First-principles data

DFT (r2SCAN) predicts that Dy2CuGe6 (Amm2) has a CIE 1976 lightness of 83, an a* of 0.00, a CIELAB b* (+ yellow, − blue) of 2 and a C*_ab of 2.

DFT (r2SCAN) gives CaAu₃Ge (I4mm) a CIE 1976 lightness of 83, an a* of -4, a CIELAB b* (+ yellow, − blue) of 1 and a C*_ab of 5.

DFT (r2SCAN) gives Y₂Pt₅Cu₂Zn (P4/mbm) a CIE 1976 lightness of 82, an a* of -2, a CIELAB b* (+ yellow, − blue) of 4 and a C*_ab of 4.

DFT (r2SCAN) gives Au₄Zn₂In (Cmcm) a CIE 1976 lightness of 91, an a* of 0.00, a CIELAB b* (+ yellow, − blue) of 0.00 and a C*_ab of 0.00.

DFT (r2SCAN) predicts that Ca₂Ni₃Ga (P6₃/mmc) has a CIE 1976 lightness of 79, an a* of 6, a CIELAB b* (+ yellow, − blue) of 4 and a C*_ab of 7.

DFT (r2SCAN) gives Ba₃In₈Sn₃ (Immm) a CIE 1976 lightness of 84, an a* of 0.00, a CIELAB b* (+ yellow, − blue) of -1 and a C*_ab of 1.

r²SCAN+rVV10 predicts that BaPdBi3 (Pmn21) has a CIE 1976 lightness of 79, an a* of 2, a CIELAB b* (+ yellow, − blue) of 3 and a C*_ab of 3.

DFT (r2SCAN) predicts that BaZnGa2Ge (Imm2) has a CIE 1976 lightness of 80, an a* of -2, a CIELAB b* (+ yellow, − blue) of -4 and a C*_ab of 4.

DFT (r2SCAN) gives Ru5ZnSi4 (P4/mmm) a CIE 1976 lightness of 67, an a* of 3, a CIELAB b* (+ yellow, − blue) of -5 and a C*_ab of 6.

DFT (r2SCAN) predicts that CsCl-type CaTl (Pm3̄m) has a CIE 1976 lightness of 85, an a* of 5, a CIELAB b* (+ yellow, − blue) of 18 and a C*_ab of 19.

DFT (r2SCAN) predicts that Sr₂RhPtN (P4/mmm) has a CIE 1976 lightness of 77, an a* of -3, a CIELAB b* (+ yellow, − blue) of 1 and a C*_ab of 3.

DFT (r2SCAN) predicts that ZrTiAs₂ (P6̄m2) has a CIE 1976 lightness of 73, an a* of 2, a CIELAB b* (+ yellow, − blue) of 3 and a C*_ab of 3.

DFT (r2SCAN) gives Sr2Pd9Al16 (Immm) a CIE 1976 lightness of 78, an a* of 6, a CIELAB b* (+ yellow, − blue) of 6 and a C*_ab of 8.

DFT (r2SCAN) gives TaNb₆Ru (I4/mmm) a CIE 1976 lightness of 84, an a* of -1, a CIELAB b* (+ yellow, − blue) of 3 and a C*_ab of 4.

DFT (r2SCAN) predicts that SrNiGa₃ (Cmcm) has a CIE 1976 lightness of 80, an a* of 0.00, a CIELAB b* (+ yellow, − blue) of 10 and a C*_ab of 10.

DFT (r2SCAN) predicts that RuRhInSn (Pmmm) has a CIE 1976 lightness of 76, an a* of -1, a CIELAB b* (+ yellow, − blue) of 6 and a C*_ab of 6.

DFT (r2SCAN) gives Pt₂CuSn (Pmmn) a CIE 1976 lightness of 76, an a* of 2, a CIELAB b* (+ yellow, − blue) of 6 and a C*_ab of 6.

DFT (r2SCAN) predicts that Y₂RuB₁₀ (Pbam) has a CIE 1976 lightness of 68, an a* of 0.00, a CIELAB b* (+ yellow, − blue) of 0.00 and a C*_ab of 0.00.

DFT (r2SCAN) predicts that Ba2PdCuAl6 (R-3m) has a CIE 1976 lightness of 80, an a* of -2, a CIELAB b* (+ yellow, − blue) of 0.00 and a C*_ab of 2.

DFT (r2SCAN) gives BaRh₂Ga₂ (I4/mmm) a CIE 1976 lightness of 76, an a* of 5, a CIELAB b* (+ yellow, − blue) of -1 and a C*_ab of 5.

DFT (r2SCAN) predicts that AgAu₃Zn (P1̄) has a CIE 1976 lightness of 92, an a* of -2, a CIELAB b* (+ yellow, − blue) of 20 and a C*_ab of 20.

DFT (r2SCAN) predicts that Y₃Mg₃CuGaAl (P6̄) has a CIE 1976 lightness of 83, an a* of -5, a CIELAB b* (+ yellow, − blue) of 7 and a C*_ab of 8.

DFT (r2SCAN) gives Ca₄Ag₃Sn (Pmm2) a CIE 1976 lightness of 82, an a* of 2, a CIELAB b* (+ yellow, − blue) of 4 and a C*_ab of 4.

DFT (r2SCAN) predicts that Y₃Ir₂PdIn₂Sn (Amm2) has a CIE 1976 lightness of 75, an a* of 0.00, a CIELAB b* (+ yellow, − blue) of 0.00 and a C*_ab of 0.00.